low-density amorphous InGaZnO4 (5.53 g/cm³), 10 O atoms (those within 4 Å of the defect) at an O vacancy (charge 0; the missing O was bonded to 2 In and 1 Ga; nearest metals In at 1.9 Å, In at 2.0 Å, Ga at 2.9 Å, Zn at 3.9 Å and Zn at 4.0 Å); DFT-r2SCAN (remark: not checked against measurements; a learned potential made the glass); average defect-induced change in the initial-state O 1s binding energy of the same atoms: -0.14 eV